Simulation summary

Formula, Case, Functional, Remark, Ground-state q_Bader(N) [e], "Final-state partial charge on N from Bader analysis, including the charge of the core hole [e]"
amorphous Si3N4 with 4.3 NH2 and 4.3 NH per nm², "surface N atom (bonded to 2 H and Si, and to W of the adsorbate; level with the adsorbate-free surface's top heavy atom) beside intact adsorbed WF6, coverage 0.86 per nm²", r2SCAN on r2SCAN+rVV10 geometries, "one small patch, and a learned potential made the glass; the surface is metastable, as it has a lower form; partly dissociated, with a bond stretched by over 18%", -1.54, -1.42